Calculated properties

| Compound | Space group | Case | Theory | Result |
|---|---|---|---|---|
| PdVS2 | R-3m, no. 166 | - | DFT-r2SCAN | density of states within about 0.2 eV of the Fermi energy 0.347 states/eV per atom; average Fermi velocity 4.079 10⁵ m/s; direction-averaged ωp 3.067 eV; ab-plane unscreened plasma frequency 3.596 eV; Drude ħω_p (c-axis component) 1.535 eV; direction-averaged ρλ 26.45 10⁻¹⁶ Ω m² |
| Ge7C | Amm2, no. 38 | +1.6% biaxial strain parallel to (001), zero out-of-plane strain | HSE12 | density of states within about 0.2 eV of the Fermi energy 0.047 states/eV per atom; strain-induced change in total energy 6.194 meV atom⁻¹; mean in-plane stress σ∥ (positive = tensile) 3.018 GPa |
| Ti2Ge | I4/mmm | - | DFT-PBEsol | density of states within about 0.2 eV of the Fermi energy 0.916 states/eV per atom; direction-averaged ωp 3.839 eV; ab-plane unscreened plasma frequency 4.071 eV; Drude ħω_p (c-axis component) 3.329 eV; direction-averaged ρλ 10.96 10⁻¹⁶ Ω m²; basal-plane ρλ 9.935 10⁻¹⁶ Ω m² |
| Mo4CoNb | Cmm2, no. 35 | ε_biax = +0.8% in the (001) plane | HISS | density of states within about 0.2 eV of the Fermi energy 0.473 states/eV per atom; strain-induced change in total energy 2.959 meV atom⁻¹; mean in-plane stress σ∥ (positive = tensile) 3.895 GPa |
| CuV | Pmma, no. 51 | lattice parameters set to VPt values | vdW-DF | density of states within about 0.2 eV of the Fermi energy 1.155 states/eV per atom; average Fermi velocity 2.503 10⁵ m/s |
| Ni2Y2GeSi | P-6m2, no. 187 | lattice parameters set to La2Ni2GeSi values | DFT-r2SCAN | density of states within about 0.2 eV of the Fermi energy 0.875 states/eV per atom |
| TiNbCN | I-4m2 | - | BLYP | density of states within about 0.2 eV of the Fermi energy 0.386 states/eV per atom |
| AlCuTa2 | I4/mmm, no. 139 | - | DFT-r2SCAN | density of states within about 0.2 eV of the Fermi energy 0.413 states/eV per atom; average Fermi velocity 5.715 10⁵ m/s; direction-averaged ωp 5.464 eV; ab-plane unscreened plasma frequency 6.311 eV; Drude ħω_p (c-axis component) 3.147 eV; direction-averaged ρλ 10.98 10⁻¹⁶ Ω m² |
| PdPtCa2 | Fm-3m, no. 225 | - | TPSS | density of states within about 0.2 eV of the Fermi energy 0.258 states/eV per atom; average Fermi velocity 5.492 10⁵ m/s |
| CaPt2B2C | I4/mmm | - | DFT-PBEsol | density of states within about 0.2 eV of the Fermi energy 0.148 states/eV per atom; isotropic shear modulus μ (Hill approximation) 74.00 GPa; VRH Young's modulus 197.0 GPa; elastic stiffness constant C11 272.5 GPa; elastic stiffness constant C12 163.4 GPa; elastic stiffness constant C13 141.3 GPa |
| LaGaGe | P6/mmm | - | DFT-PBEsol | density of states within about 0.2 eV of the Fermi energy 0.294 states/eV per atom; isotropic shear modulus μ (Hill approximation) 50.16 GPa; VRH Young's modulus 122.5 GPa; elastic stiffness constant C11 148.2 GPa; elastic stiffness constant C12 52.96 GPa; elastic stiffness constant C13 40.41 GPa |
| AlGa3N2P2 | R3m, no. 160 | - | DFT (LDA) | density of states within about 0.2 eV of the Fermi energy 0.080 states/eV per atom |
| NbTi2Si2 | P4/mbm, no. 127 | - | r2SCAN+SOC | density of states within about 0.2 eV of the Fermi energy 0.444 states/eV per atom |
| AuIr3 | R-3m, no. 166 | +2% biaxial strain parallel to (0001), zero out-of-plane strain | TASK | density of states within about 0.2 eV of the Fermi energy 0.888 states/eV per atom; average Fermi velocity 5.475 10⁵ m/s |
| AlTe | P63/mmc | - | DFT (LDA) | density of states within about 0.2 eV of the Fermi energy 0.277 states/eV per atom; average Fermi velocity 5.508 10⁵ m/s |
| L12 Rh3V | - | - | HISS | density of states within about 0.2 eV of the Fermi energy 0.357 states/eV per atom; average Fermi velocity 6.829 10⁵ m/s |
| NiCo3NbTa | R3m, no. 160 | - | DFT-PBEsol | density of states within about 0.2 eV of the Fermi energy 1.355 states/eV per atom |
| Ga4N2PAs | Pm, no. 6 | - | WC | density of states within about 0.2 eV of the Fermi energy 0.108 states/eV per atom |
| NbTi2SiC4 | P3m1 | - | r2SCAN+D3(BJ) | density of states within about 0.2 eV of the Fermi energy 0.435 states/eV per atom |
| PtSrGe2 | R-3m, no. 166 | - | DFT-r2SCAN | density of states within about 0.2 eV of the Fermi energy 0.293 states/eV per atom; average Fermi velocity 7.480 10⁵ m/s; direction-averaged ωp 4.641 eV; ab-plane unscreened plasma frequency 5.123 eV; Drude ħω_p (c-axis component) 3.481 eV; direction-averaged ρλ 17.79 10⁻¹⁶ Ω m² |
| WC-type ZrTe | - | under uniaxial strain of -1.5% in the [11-20] direction | LAK | density of states within about 0.2 eV of the Fermi energy 0.141 states/eV per atom; strain-induced change in total energy 1.670 meV atom⁻¹; uniaxial normal stress (compression negative) -1.446 GPa |
| LaNiGa | P4/nmm | - | HISS | density of states within about 0.2 eV of the Fermi energy 0.433 states/eV per atom |
| LaCu2Zn2 | I4/mmm | +3% biaxial strain in the (110) plane | BEEF-vdW | density of states within about 0.2 eV of the Fermi energy 0.649 states/eV per atom; strain-induced change in total energy 5.697 meV atom⁻¹; mean in-plane stress σ∥ (positive = tensile) 1.764 GPa |
| VTiGe4 | F222, no. 22 | - | DFT (LDA) | density of states within about 0.2 eV of the Fermi energy 0.432 states/eV per atom |
| Ca3InO | Pm-3m | at 2 GPa | WC | density of states within about 0.2 eV of the Fermi energy 0.731 states/eV per atom |
| Hf2CSn MAX phase | P63/mmc | +6.75% shear strain between [1-100] and [0001] | WC | density of states within about 0.2 eV of the Fermi energy 0.387 states/eV per atom |
| PbSrP | P4/nmm, no. 129 | - | OFR2 | density of states within about 0.2 eV of the Fermi energy 0.263 states/eV per atom |
| AlAg5 | P4/mmm, no. 123 | under 6 GPa | AM05 | density of states within about 0.2 eV of the Fermi energy 0.276 states/eV per atom |
| ReTiS2Te2 | P3m1, no. 156 | - | r2SCAN+D3(BJ)-ATM | density of states within about 0.2 eV of the Fermi energy 0.739 states/eV per atom |
| Au3GeS4 | I-42m, no. 121 | - | DFT-r2SCAN | density of states within about 0.2 eV of the Fermi energy 0.592 states/eV per atom |
| NiHfY | P4/nmm, no. 129 | - | r2SCAN-L | density of states within about 0.2 eV of the Fermi energy 0.996 states/eV per atom |
| La2Mg | P4/mmm, no. 123 | - | DFT-PBEsol | density of states within about 0.2 eV of the Fermi energy 1.227 states/eV per atom; direction-averaged ωp 3.449 eV; ab-plane unscreened plasma frequency 3.687 eV; Drude ħω_p (c-axis component) 2.916 eV; direction-averaged ρλ 15.35 10⁻¹⁶ Ω m²; basal-plane ρλ 13.12 10⁻¹⁶ Ω m² |